DFT results

When one additional Ar atom incorporated in an amorphous Ru50Ta50 matrix (zero-point energy omitted, average of the model structures) is calculated with r2SCAN meta-GGA (remark: not checked against measurements; a site's energy may be too low, if the glass itself settled; a most stable site has a host atom moved to another place, and a lower one may have been missed; the chain of hops may not join up in DFT; for H in metallic glasses such barriers are mostly above the measured ones; a learned potential made the glass), the activation energy of diffusion is 2.74 eV.

When one additional B atom incorporated in an amorphous Ta36Si14N50 matrix (in one cell, at the highest saddle of the easiest endless path, with nearby atoms N 1.54, N 1.57, Si 2.08, Ta 2.34, Ta 2.34, Ta 2.79 Å away, without zero-point energy) is calculated with RPBE on rescaled r2SCAN geometries (remark: not checked against measurements; the glass itself settled at a site, which makes this unsure; the glass itself settled at a saddle, which makes this unsure; a most stable site has a host atom moved to another place, and a lower one may have been missed; for H in metallic glasses such barriers are mostly above the measured ones; a learned potential made the glass), the activation energy of diffusion is 3.35 eV.

When an extra O atom in amorphous VN (begun with parallel moments, in one cell, at the highest saddle of the easiest endless path, with nearby atoms V 1.85, V 1.94, V 1.98, V 2.13, V 2.17 Å away, without zero-point energy) is calculated with DFT (PBEsol) (remark: not checked against measurements; a most stable site has a host atom moved to another place, and a lower one may have been missed; for H in metallic glasses such barriers are mostly above the measured ones; a learned potential made the glass), the activation energy of diffusion is 3.10 eV.

We ran PBEsol on rescaled r2SCAN geometries on one additional O atom incorporated in an amorphous Ru70Ta30 matrix (one amorphous cell, bottleneck saddle of the minimum-barrier percolation path, Ta 1.96 Å, Ta 1.97 Å, Ru 2.12 Å nearby, zero-point energy excluded) (remark: not checked against measurements; the glass itself settled at a site, which makes this unsure; a most stable site has a host atom moved to another place, and a lower one may have been missed; for H in metallic glasses such barriers are mostly above the measured ones; a learned potential made the glass) and found that its activation energy of diffusion is 1.76 eV.

When one additional O atom incorporated in an amorphous Ti42Si8N50 matrix (one amorphous cell, bottleneck saddle of the minimum-barrier percolation path, Si 1.72 Å, Ti 2.15 Å, Ti 2.19 Å, Ti 2.71 Å nearby, zero-point energy excluded) is calculated with r2SCAN meta-GGA (remark: not checked against measurements; the glass itself settled at a site, which makes this unsure; a saddle's energy may be too low, if the glass itself settled; a most stable site has a host atom moved to another place, and a lower one may have been missed; for H in metallic glasses such barriers are mostly above the measured ones; a learned potential made the glass), the activation energy of diffusion is 3.88 eV.

We ran r2SCAN meta-GGA on an extra N atom in amorphous TaC (in one cell, at the highest saddle of the easiest endless path, with nearby atoms C 1.46, Ta 1.93, Ta 1.96, Ta 2.46 Å away, without zero-point energy) (remark: not checked against measurements; a site's energy may be too low, if the glass itself settled; a most stable site has a host atom moved to another place, and a lower one may have been missed; for H in metallic glasses such barriers are mostly above the measured ones; a learned potential made the glass) and found that its activation energy of diffusion is 3.92 eV.

When one additional N atom incorporated in an amorphous W64B20N16 matrix (zero-point energy omitted, average of the model structures) is calculated with RPBE on rescaled r2SCAN geometries (remark: not checked against measurements; a site's energy may be too low, if the glass itself settled; a most stable site has a host atom moved to another place, and a lower one may have been missed; a cell of the glass isn't fully settled; the settled glass's own saddles weren't calculated, which makes the barrier unsure; exchange with the host's own atoms wasn't searched, and may be easier; for H in metallic glasses such barriers are mostly above the measured ones; a learned potential made the glass), the activation energy of diffusion is 2.31 eV.

We ran r2SCAN meta-GGA on one additional Br atom incorporated in an amorphous Ti42Si8N50 matrix (in one cell, at the highest saddle of the easiest endless path, with nearby atoms Ti 2.33, Si 2.39, Ti 2.49, Ti 2.55, N 2.60, N 2.65, N 2.66 Å away, without zero-point energy) (remark: not checked against measurements; the glass itself settled at a site, which makes this unsure; a most stable site has a host atom moved to another place, and a lower one may have been missed; an unconverged hop may be higher; for H in metallic glasses such barriers are mostly above the measured ones; a learned potential made the glass) and found that its activation energy of diffusion is 4.88 eV.

We ran r2SCAN meta-GGA on an extra O atom in amorphous Ru80P20 (mean over cells, without zero-point energy) (remark: not checked against measurements; a most stable site has a host atom moved to another place, and a lower one may have been missed; for H in metallic glasses such barriers are mostly above the measured ones; a learned potential made the glass) and found that its activation energy of diffusion is 1.47 eV.

We ran r2SCAN meta-GGA on one additional C atom incorporated in an amorphous Ta36Si14N50 matrix (one amorphous cell, bottleneck saddle of the minimum-barrier percolation path, Si 1.84 Å, Ta 2.03 Å, Ta 2.11 Å, Ta 2.37 Å nearby, zero-point energy excluded) (remark: not checked against measurements; a most stable site has a host atom moved to another place, and a lower one may have been missed; for H in metallic glasses such barriers are mostly above the measured ones; a learned potential made the glass) and found that its activation energy of diffusion is 3.15 eV.

We ran RPBE on rescaled r2SCAN geometries on an extra Br atom in amorphous WSi2 (mean over cells, without zero-point energy) (remark: not checked against measurements; a site's energy may be too low, if the glass itself settled; a most stable site has a host atom moved to another place, and a lower one may have been missed; leaves out a cell with no converged saddle; for H in metallic glasses such barriers are mostly above the measured ones; a learned potential made the glass) and found that its activation energy of diffusion is 3.64 eV.

When one additional Br atom incorporated in an amorphous Ru50Ta50 matrix (in one cell, at the highest saddle of the easiest endless path, with nearby atoms Ru 2.43, Ta 2.49, Ta 2.50, Ru 2.53, Ta 2.62, Ru 2.70, Ru 2.76 Å away, without zero-point energy) is calculated with PBEsol on rescaled r2SCAN geometries (remark: not checked against measurements; a most stable site has a host atom moved to another place, and a lower one may have been missed; for H in metallic glasses such barriers are mostly above the measured ones; a learned potential made the glass), the activation energy of diffusion is 2.23 eV.

When one additional He atom incorporated in an amorphous Ti37Al27C36 matrix (zero-point energy omitted, average of the model structures) is calculated with PBEsol on rescaled r2SCAN geometries (remark: not checked against measurements; a site's energy may be too low, if the glass itself settled; a cell of the glass isn't fully settled; the settled glass's own saddles weren't calculated, which makes the barrier unsure; a most stable site has a host atom moved to another place, and a lower one may have been missed; for H in metallic glasses such barriers are mostly above the measured ones; a learned potential made the glass), the activation energy of diffusion is 1.30 eV.

We ran r2SCAN meta-GGA on one additional F atom incorporated in an amorphous W64B20N16 matrix (zero-point energy omitted, average of the model structures) (remark: not checked against measurements; a site's energy may be too low, if the glass itself settled; a most stable site has a host atom moved to another place, and a lower one may have been missed; one hop may have a higher saddle; a cell of the glass isn't fully settled; the settled glass's own saddles weren't calculated, which makes the barrier unsure; an unconverged hop may be higher; leaves out a cell with no converged saddle; for H in metallic glasses such barriers are mostly above the measured ones; a learned potential made the glass) and found that its activation energy of diffusion is 3.36 eV.

When one additional S atom incorporated in an amorphous WSi2 matrix (in one cell, at the highest saddle of the easiest endless path, with nearby atoms Si 2.17, W 2.36, W 2.37, Si 2.45, W 2.78 Å away, without zero-point energy) is calculated with PBEsol on rescaled r2SCAN geometries (remark: not checked against measurements; a most stable site has a host atom moved to another place, and a lower one may have been missed; for H in metallic glasses such barriers are mostly above the measured ones; a learned potential made the glass), the activation energy of diffusion is 3.07 eV.

We ran PBEsol on rescaled r2SCAN geometries on one additional S atom incorporated in an amorphous Ti35Al15N50 matrix (zero-point energy omitted, average of the model structures) (remark: not checked against measurements; a site's energy may be too low, if the glass itself settled; the glass itself settled at a saddle, which makes this unsure; a most stable site has a host atom moved to another place, and a lower one may have been missed; an unconverged hop may be higher; the glass itself settled at a site, which makes this unsure; one hop may have a higher saddle; for H in metallic glasses such barriers are mostly above the measured ones; a learned potential made the glass) and found that its activation energy of diffusion is 4.41 eV.